Computed values

Within DFT (PBEsol), Co diffusion along the Σ7 (21-30)[0001] symmetric tilt grain boundary in hcp Ru (remark: the same calculation in r2SCAN missed its lab check) is found to have an energy of the substitutional Co above the most stable state of Co there of 0.00 eV, an energy of the pair of substitutional Co and a vacancy on Ru sites above the most stable state of Co there of 0.95 eV and an energy of the Co interstitial or interstitialcy above the most stable state of Co there of 0.56 eV.